Computed values

Within HSE06 on r²SCAN+rVV10 geometries, a parallel bilayer of MgCl2 on ZrS2 in AbC BcA stacking (sites lettered from the bottom, anions in capitals, strained to a common lattice) (remark: not checked against measurements) is found to have a calculated electronic band gap of 1.94 eV.

A hydroxyl's O at interstitial H (charge +1) in In-Zn-O in the amorphous phase (In:Zn at. ratio 1:1) was studied in r²SCAN with half a core hole (remark: such values missed their lab check; a learned potential made the glass; some sites aren't minima in HSE06; some sites include a lasting rearrangement of the glass), where its O K-edge absorption onset shift relative to the same atom without the defect, maximum over 28 sites equals 2.74 eV, its standard deviation (1σ) of the O K-edge absorption onset shift over 28 sites equals 0.36 eV, its O K-edge onset shift relative to the same atom without the defect, averaged over the 9 sites bonded to 2 In and 1 Zn equals 1.91 eV, its ΔE_onset(O K-edge), defect minus pristine at the same atom, mean of 8 sites bonded to 3 In equals 1.97 eV, its O K-edge onset shift relative to the same atom without the defect, averaged over the 6 sites bonded to 1 In and 2 Zn equals 2.16 eV and its ΔE_onset(O K-edge), defect minus pristine at the same atom, mean of 4 sites bonded to 3 Zn equals 2.00 eV.

NH₃* → NH₂* + H* on Cp-precovered Ir(111) (1.2 Cp/nm²) (surface cell area 1.61 nm²) was studied in harmonic transition-state theory on r²SCAN+rVV10//rev-vdW-DF2 (remark: the same calculation in rev-vdW-DF2 missed its lab check on clean surfaces' barriers), where its log10(k_1/s⁻¹), forward step, T = 200 °C equals 0.6, its log10(k_1/s⁻¹), forward step, T = 300 °C equals 2.7, its log10(k_1/s⁻¹), forward step, T = 400 °C equals 4.2 and its common logarithm of the rate constant of the back reaction in s⁻¹ per site, at 300 °C and unit coverages equals 4.3.

an isolated Ti adatom on Zr(0001) was studied in transition-state theory on r²SCAN+rVV10 with PBEsol's prefactor (remark: this method missed its lab check on barriers; the slab's magnetism may be an artefact; only a scale, as the barrier is under 3 kT), where its single-path hopping rate in the most favorable direction at 25 °C equals 2.6e+11 s⁻¹, its single-path hopping rate in the most favorable direction at 100 °C equals 3.7e+11 s⁻¹, its single-path hopping rate in the most favorable direction at 250 °C equals 5.6e+11 s⁻¹ and its single-path hopping rate in the most favorable direction at 400 °C equals 7e+11 s⁻¹.

An O atom (bonded to 3 In and 1 Zn; to 2 In and 2 Zn without the defect; 3.19 Å from the defect) at an O vacancy holding one H (charge -1; as H on metal; the missing O was bonded to 3 In and 1 Zn; nearest metals In at 1.6 Å, In at 2.0 Å, Zn at 2.3 Å, In at 2.7 Å and In at 3.6 Å) in In-Zn-O in the amorphous phase (In:Zn at. ratio 1:3) was studied in r2SCAN (remark: such values missed their lab check; a learned potential made the glass; it may ionize in a larger cell; metals trap two of the electrons, and in HSE06 such forms are almost never as stable as charge +1), where its ¹⁷O C_Q equals 2.37 MHz and its asymmetry parameter η of the electric field gradient tensor equals 0.54.

Within r2SCAN, LiF (lithium fluoride) (Fm3̄m, No. 225) (under (001)[110] shear, all other stress components relaxed) is found to have a small-strain shear modulus of 70 GPa.

The removal of one surface atom as GeF4(g) on surface formed by adsorbing HF on bare rutile GeO₂(110) at an areal density of 5.6 nm⁻² (1.07 nm² surface cell) was studied in HSE06//r²SCAN+rVV10 (remark: not checked against measurements; an upper bound; sensitive to the slab's thickness), where its energy of removal at the most favourable site found, using surface ligands where any are needed equals 3.98 eV.

a cluster of 3 Bi atoms on a WS₂ monolayer (best structure from the search, no reaction with the substrate) was studied in r²SCAN+rVV10 (remark: this method missed its lab check), where its energy per atom to break the cluster up completely into isolated adatoms on the surface equals 1.41 eV, its energy to remove one atom from the cluster as an isolated adatom equals 2.16 eV and its cohesive energy per atom of the adsorbed cluster, including its bonding to the surface, vs. free atoms (positive = bound) equals 1.69 eV.

Within ωB97X-D3(BJ), the initial complex formed between Ta(CH₃)₃Cl₂ and SiHCl in the gas phase en route to the insertion product Ta(SiHClCH₃)(CH₃)₂Cl₂ (calculated as a singlet) is found to have an entropy relative to the separated reactants at 298 K and 1 bar of -176.1 J/(mol K), a bond length d_Ta–H of the additional bond between the two reacting species of 1.97 Å, a MBO of the extra Ta–H bond between the two reactants of 0.35, a bond length d_Cl–Si of the additional bond between the two reacting species of 2.29 Å, a MBO of the extra Cl–Si bond between the two reactants of 0.69 and a sum of Hirshfeld charges on the atoms of the first reactant of 0.08 e.

Within r²SCAN+rVV10//rev-vdW-DF2, CoSi₂(110), Co/Si-terminated: C₂H₄* → 2 CH₂* (remark: the same calculation in rev-vdW-DF2 missed its lab check) is found to have an activation energy (E_a) relative to the adsorbed reactant state of 1.16 eV and a transition-state energy referenced to the vapor-phase reactant of -0.45 eV.

The etch step (*Ge)2(*GeI)GeI + Br(g) → (*Ge)2GeIBr + *GeI• (Br• breaking the Ge-Ge dimer bond) on Ge(100)-(2×1), with one I on each dimer atom (1.28 nm² cell) was studied in HSE06-D3(BJ)//r²SCAN+rVV10 (remark: this method missed its lab check on barriers; its electronic state is in doubt; semilocal DFT tends to lower or remove radicals' barriers; the etchant has already bound at the start; the saddle may be that of another motion; without the halogen atom's spin-orbit coupling), where its saddle-point energy relative to the separated reactants equals -0.59 eV.

A complex of a Mg dopant on a Ga site and a Zn dopant on a Ga site in β-gallia (C2/m, No. 12) (charge -1, spin 1/2, on the Ga site with 4 O at a mean 1.84 Å and the Ga site with 6 O at a mean 2.00 Å, about C1 symmetry, nucleus: Ga with 4 O at 1.83 to 1.87 Å, 3.36 Å from the atom with the most spin) was studied in DD-PBE0 on HSE06 geometries, where its ⁶⁹Ga quadrupole coupling constant equals -17.8 MHz and its net spin within the atom's Voronoi cell equals -0.002 electrons.

Within r2SCAN, an O atom (bonded to 2 Ga and 1 Zn; 2.71 Å from the defect) at interstitial H (charge +1; as a hydroxyl; nearest metals Ga at 2.3 Å, Ga at 2.4 Å, Ga at 2.6 Å, Ga at 3.3 Å and Ga at 3.3 Å) in Ga-Zn-O in the amorphous phase (Ga:Zn at. ratio 2:1) (remark: such values missed their lab check; a learned potential made the glass; the sign means little, as η is near 1) is found to have a ¹⁷O C_Q of -4.08 MHz and an asymmetry parameter η of the electric field gradient tensor of 0.99.

A gain peak (mostly the O-H stretch of weakly hydrogen-bonded OH bonded to Si and Y) in the infrared difference spectrum (after less before, reacting groups only, field normal to the surface, 20 cm-1 line width) of the step Y-O-H* + HfCl4 → Y-O-HfCl3* + HCl (earlier: YCp3 binds at O-H and loses Cp as CpH, then H2O replaces the grafted group's Cp with OH, releasing CpH (twice)) on hydroxylated (101) face of α-cristobalite SiO₂ with 4.9 OH nm⁻² present as single silanols (cell area 1.6 nm²) was studied in r²SCAN+rVV10 (remark: such values missed their lab check in r2SCAN+rVV10; one OH had gained or lost an atom beforehand, which the equation doesn't show; noisy force constants; the product may have lower forms), where its ν̃_harm equals 3632 cm-1.

A Mo interstitial in rhombohedral lanthanum aluminum oxide (R3̄c, No. 167) (growth conditions chosen to minimise the dopant's formation energy, Mo chemical potential 0 eV referenced to the element) was studied in r²SCAN with HSE06 band edges (remark: a lower state may be missing; not checked against measurements), where its charge-state +3 formation energy (E_F at the VB maximum) equals 0.68 eV, its charge-state +2 formation energy (E_F at the VB maximum) equals 3.16 eV, its charge-state +1 formation energy (E_F at the VB maximum) equals 6.20 eV, its charge-state 0 formation energy (E_F at the VB maximum) equals 9.86 eV, its charge-state -1 formation energy (E_F at the VB maximum) equals 14.44 eV and its charge-state -2 formation energy (E_F at the VB maximum) equals 19.71 eV.

Within rev-vdW-DF2, O diffusion into the Ni/Si-terminated NiSi(111) surface (axes b < a < c, 1.3 O atoms/nm², from its most stable site up to 2.15 Å deep to that 2.15 to 4.3 Å deep) (remark: not checked against measurements; a host atom moved far off its site; metastable, as a structure with a displaced host atom lies over 1 eV lower; the saddle leads to a state with a displaced host atom; not the effective barrier, as the route passes a lower minimum that would trap the atom) is found to have a saddle-point energy relative to the initial site, ZPE not included of 0.45 eV.

Within HISS, potassium interstitial close to the amorphous SiO₂/amorphous InGaZnO₄ interface (2.0 Å into the amorphous SiO2 from interface 2, bonded to 6 O at charge +1) (remark: one site in one model; shallow levels aren't counted) is found to have a charge state stable throughout the band gap of amorphous InGaZnO₄ of 1 e.

A complex of a La dopant on a Hf site and an Y dopant on a Hf site in ordered Hf₀.₅Zr₀.₅O₂ (Pc, No. 7) (ordered alloy, lowest-energy configuration for each charge state) was studied in HSE06 (remark: the pair may not be bound; its two charges lie on unlike sites or axes; not checked against measurements), where its (0/2-) transition level above the valence band equals 1.18 eV, its rate of change with pressure of E_T − E_V for the (0/-2) level equals 8 meV/GPa and its d(E_C − E_T)/dp, 0/-2 level equals 3 meV/GPa.

the reaction Al(CH3CH(CH2)CH3)3* + RuCl4* → Al(CH3CH(CH2)CH3)3Cl* + RuCl3* on Al-terminated RuAl(100) was studied in harmonic transition-state theory on rev-vdW-DF2 (remark: this method missed its lab check on barriers; a bond is so stretched that an adsorbate may be little more than its pieces; further bonds break past the saddle), where its common logarithm of the rate constant of the back reaction in s⁻¹ per site, at 300 °C and unit coverages equals 6.1.

Within HISS, a Ta interstitial in corundum (aluminium oxide) (total magnetic moment 1 μB for q = +4 and 0 μB for q = +3) (remark: the same atoms are lower as another defect; a lower electronic state was found; an unsure charge correction; such values missed their lab check) is found to have a vertical emission energy for radiative electron capture at charge state +4 of 2.48 eV, an E_opt (vertical), electron photoionization to the conduction band from charge +3 of 6.62 eV, a vertical photoluminescence energy for hole capture at charge +3 of 2.82 eV and a vertical photoionisation energy for hole release from charge state +4 of 6.97 eV.

A Ga atom (neighbours O at 1.83, 1.83, 1.86 and 1.97 Å; nearest metal Zn at 3.08 Å; 2.37 Å from the defect) at interstitial H (charge +1; as a hydroxyl; nearest metals Ga at 2.4 Å, Ga at 2.4 Å, Ga at 2.7 Å, In at 3.1 Å and Ga at 3.1 Å) in amorphous In-Ga-Zn oxide (In:Ga:Zn = 1:4:1) was studied in LAK on r²SCAN geometries (remark: such values missed their lab check; a learned potential made the glass), where its ⁷¹Ga quadrupole coupling constant (C_Q) equals 26.1 MHz and its asymmetry parameter η of the electric field gradient tensor equals 0.29.

the gas-phase dissociative electron attachment e⁻ + Zr(NMe2)3(OSiH3) → Zr(NMe2)2(OSiH3) + NMe2⁻ was studied in ωB97M-V//ωB97X-D3(BJ) (remark: not checked against measurements), where its thermochemical reaction threshold ΔE(0 K) equals 3.33 eV.

Within r2SCAN, an O atom (bonded to 3 Zn; 2.86 Å from the defect) at interstitial H (charge +1; as a hydroxyl; nearest metals Ga at 2.5 Å, Zn at 2.6 Å, Zn at 2.9 Å, Zn at 2.9 Å and Zn at 3.0 Å) in Ga-Zn-O in the amorphous phase (Ga:Zn at. ratio 1:5) (remark: such values missed their lab check; a learned potential made the glass) is found to have a ¹⁷O C_Q of 4.00 MHz and an asymmetry parameter η of the electric field gradient tensor of 0.33.

The etch step *AsH + HF(g) → F (on 1 Ga) + *AsH-H (HF splitting its H-F bond; once the site has reacted with 1 HF) on clean GaAs(110) (1.35 nm² surface cell) was studied in r²SCAN+rVV10, where its As-H distance at the transition state (a bond that the reaction forms) equals 1.70 Å, its scissile F–H bond length in the transition structure equals 1.31 Å and its lower bound for the imaginary wavenumber at the transition state equals 621 cm-1.

the intermediate in the aqueous cleavage of the Y-O bond of Y(OH)2(H2O)-OY(OH)2(H2O) (a cluster model of Y2O3) by HCl (3 further explicit waters, etchant at 1 mol/L, its parts already together, a path on which the metal first binds the new group; at this point: with the bond whole and a new group other than water on the metal) was studied in ωB97M-V/SMD//B3LYP-D4, where its Y–Cl Wiberg index for the newly created bond equals 0.60.

Within PBEsol, F migration by the vacancy mechanism in cubic Sc2O3 (Ia-3) (path: the lowest for long-range travel, on O's site, paired with a vacancy of O, charge +3) (remark: the pair may not be bound; not checked against measurements) is found to have an activation energy for migration of 1.08 eV.

Within r²SCAN-D4/SMD//B3LYP-D4 with no outer waters and a literature proton hydration energy, the deprotonation of [Ru(C₂O₄)(H₂O)₄] to [Ru(C₂O₄)(OH)(H₂O)₃]⁻ and H⁺ in aqueous solution (ligand, in any protonation state: oxalate) (remark: the same calculation in ωB97M-V/SMD missed its lab check; the method's mean absolute error on like measurements is 4.0 log units) is found to have a pK_a at 25 °C of 11.6.

Within transition-state theory with Eckart tunneling on r²SCAN-D4//ωB97X-D3(BJ), gas-phase MoO₂Cl₂ + CH₃C(O)OH ⟶ MoO₂(CH₃C(O)O)Cl + HCl (remark: the same calculation in ωB97M-V missed its lab check on rates) is found to have a log10 k_HPL at 100 °C (k in cm³/molecule/s) of -17.1, a log10 k_HPL at 200 °C (k in cm³/molecule/s) of -16.6, a log10 k_HPL at 300 °C (k in cm³/molecule/s) of -16.3 and a log10 k_HPL at 400 °C (k in cm³/molecule/s) of -16.1.

Within rev-vdW-DF2, the reaction H2* → 2 H* on Si-terminated PtSi(011) (axes b < a < c) precovered with 6.3 Cl per nm² (surface cell area 1.58 nm²) (remark: the surface itself rearranges) is found to have a H–H distance at the transition state (breaking bond) of 1.30 Å, an imaginary frequency of the transition state (magnitude, rigid slab) of 799 cm-1, a net atomic Bader charges summed over the adsorbate in the transition state of 0.07 e and a ZPE correction to E_a,fwd of 0.02 eV.

A PKA on the Se sublattice of WSe₂ (tungsten(IV) selenide) (2H polytype (3 W neighbours), 150-atom box at 0 K on the r2SCAN+rVV10 lattice, knock-on velocity parallel to [-0.18 -0.82 1 0.12], 50° from head-on at a bonded neighbour, clearing the W atom 4.1 Å ahead by 0.8 Å, single 51.4 eV knock-on run) was studied in r²SCAN molecular dynamics, where its t(E_pot,max) equals 246.8 fs, its displacement of the primary knock-on atom from its lattice site at maximum potential energy equals 1.92 Å, its shortest Se-Se interatomic distance in the supercell during the trajectory equals 1.76 Å, its minimum Se–W distance reached in the cell equals 1.65 Å and its shortest W-W interatomic distance in the supercell during the trajectory equals 2.25 Å.

Within RPBE ΔSCF on r²SCAN+rVV10 geometries, a surface Ti atom (bonded to 5 N, and to Cl of the adsorbate; 0.1 Å below the adsorbate-free surface's top heavy atom; one of 2 alike) beside intact adsorbed SiCl2 on pristine TiN(100) (surface coverage 0.86 nm⁻²) (remark: its lab check passed, but had no case like this) is found to have a Ti 2p3/2 binding energy shift relative to the substrate peak of 0.00 eV.

Within harmonic transition-state theory on r²SCAN+rVV10//rev-vdW-DF2, the elementary step Ru(chd)(CO)₃(ads) → Ru(cyclo[CH₂CHCHCHCHCH])(CO)₃(ads) + H(ads) on CO-precovered Ru(101̄5) (5.9 CO/nm²) (1.69 nm² cell, chd: 1,3-cyclohexadiene) (remark: the same calculation in rev-vdW-DF2 missed its lab check on clean surfaces' barriers; the barrier may be far too high, as the path may not begin at the reactant's lowest pose; any barrier to entering the layer is left out) is found to have a common logarithm of the reaction probability per surface collision from the gas phase at 300 °C, layer blocking not included of 0.0.